First-principles data

Q: What does r2SCAN meta-GGA give for Mn9Ag2Al5 (No. 123)?
A: The E_form is -0.15 eV atom⁻¹.

Q: What does r2SCAN meta-GGA give for Ti6PdAu (No. 200)?
A: The mean formation energy of a set of vacancies is 2.52 eV.